Calculations on GeAs$_2$S$_2$Te$_2$ (space group Pmm2) (at p = 0.5 GPa) with HSE06 yield a calculated band gap of 0.0 eV.

Calculations on matlockite-type BaFI (space group P4/nmm) with PBEsol+D3 yield a lowest optical phonon at the zone centre (negative if imaginary) of 69.13 cm⁻¹.

Calculations on Pt$_4$Mn$_3$Fe (space group I4/mmm) (fixed Ni$_4$Mn$_3$Fe cell) with r²SCAN (remark: doubtful: it relaxed to a cell whose proportions differ from the given one's by over 8%) yield an elastic constant C13 of 421.4 GPa, an elastic constant C33 of 467.1 GPa, an elastic constant C44 of 203.8 GPa, a largest spin moment on one atom of 3.885 μB, a Poisson's ratio (Hill average) of 0.400 and a longitudinal speed of sound in a polycrystal of 5.580 km/s.

With r2SCAN+D4, we obtain for C8H6I4 (space group P-1) (remark: without LO-TO splitting) a highest zone-center phonon of 3182 cm-1.

Calculations on L10 NiFe (space group P4/mmm) with HSE06 (remark: doubtful: it includes the strain energy of another functional's geometry) yield an energy relative to the P42/mmc structure of 2.20 meV/atom.

With MS0, we obtain for ordered Ta$_{0.5}$Nb$_{0.5}$C (space group P$\bar{6}$m2) (at p = 5 GPa) a density of states within about 0.2 eV of the Fermi level of 0.369 states/eV per atom and a mean Fermi velocity of 4.686 10⁵ m/s.

With PBEsol, we obtain for Na$_3$BrI$_2$ (space group Imm2) a bulk modulus of 12 GPa.

Calculations on MgAl$_2$Se$_4$ (space group I$\bar{4}$2m) with PBEsol yield a volume of 25 Å³/atom.

Calculations on Na$_2$HfTaO$_6$ (space group P4/mmm) with PBEsol yield a density of states within about 0.2 eV of the Fermi level of 0.529 states/eV per atom, a shear modulus (Hill average) of 89.87 GPa, a Young's modulus (Hill average) of 230.2 GPa, an elastic constant C11 of 287.3 GPa, an elastic constant C12 of 178.4 GPa and an elastic constant C13 of 57.83 GPa.

With HSE06, we obtain for AgAlSe$_2$O$_8$ (space group C2/m) (at p = 6 GPa) (remark: doubtful) a hole mass (harmonic mean over directions) of 1.995 m_e.

Calculations on TaPt2S3Se3 (space group Cm) (+3.6% biaxial strain in the (100) plane) with r2SCAN+D3(BJ) yield a lattice constant a of 12.57 Å, a lattice constant b of 3.680 Å, a lattice constant c of 8.685 Å, a density of 7.860 g/cm³, a mean distance to the nearest neighbour of 2.422 Å and a shortest distance from Ta to its first shell of neighbours of 2.329 Å.

With SOGGA, we obtain for ScCr2Ge2 (space group I4/mmm) (-1% biaxial strain in the (001) plane) a volume of 15 Å³/atom.

With rev-vdW-DF2, we obtain for Sc2SeTe2 (space group R3m) (+1.2% biaxial strain in the (0001) plane) a volume of 28 Å³/atom.

Calculations on ordered Hg$_2$PBr$_{0.5}$Cl$_{0.5}$ (space group I$\bar{4}$) with MACE-MPA-0 (machine-learned potential) (remark: without LO-TO splitting) yield a highest zone-center phonon of 368 cm-1.

Calculations on HfTa$_2$Si$_2$ (space group P4/mbm) with PBEsol yield a calculated band gap of 0.0 eV.

With PBEsol, we obtain for Nb$_4$O$_5$ (space group P4$_2$/nmc) (+2.4% (100) biaxial strain, out-of-plane dimension fixed) a reflectance at 589 nm of 46.50 %, a refractive index at 589 nm of 4.334, an extinction coefficient at 589 nm of 1.988, a refractive index at 193 nm of 2.049 and an extinction coefficient at 193 nm of 1.263.

Calculations on ordered Cs$_{0.5}$K$_{0.5}$IO$_3$ (space group Pm) with r²SCAN yield an onset of strong absorption (10 per μm) of 3.895 eV, a reflectance at 589 nm of 11.07 %, a refractive index at 589 nm of 1.998, an extinction coefficient at 589 nm of 0.000, a refractive index at 193 nm of 1.837 and an extinction coefficient at 193 nm of 0.720.

Calculations on Hf2AuAs4 (space group P-4m2) with PET-MAD-S 1.6 (machine-learned potential) yield a bulk modulus of 112 GPa.

Calculations on AsS$_2$ (space group C2/m) with CHGNet 0.3.0+D3(BJ) (machine-learned potential) yield a volume of 21 Å³/atom.

With r²SCAN, we obtain for MnCo$_2$Pt$_9$ (space group P4/mmm) an elastic constant C13 of 189.5 GPa, an elastic constant C33 of 331.9 GPa, an elastic constant C44 of 115.9 GPa, a largest spin moment on one atom of 4.142 μB, a Poisson's ratio (Hill average) of 0.323 and a longitudinal speed of sound in a polycrystal of 4.484 km/s.

With r²SCAN, we obtain for Ti2WHf3 (space group P4/mmm) a density of 11.59 g/cm³, a mean distance to the nearest neighbour of 2.912 Å, a lattice constant a of 3.297 Å, a lattice constant c of 10.75 Å and a mean distance from the Hf site to its first shell of neighbours of 3.082 Å.

With rev-vdW-DF2, we obtain for SeS$_2$ (space group P$\bar{3}$m1) a lattice constant a of 3.568 Å, a lattice constant c of 5.703 Å, a density of 3.779 g/cm³ and a mean distance to the nearest neighbour of 2.539 Å.

With MACE-MPA-0 (machine-learned potential), we obtain for SnGe$_5$Se$_5$Te (space group P2/m) (at p = 3 GPa) a volume of 23 Å³/atom.

With optB88-vdW, we obtain for Pt5Al6 (space group Immm) a calculated band gap of 0.0 eV.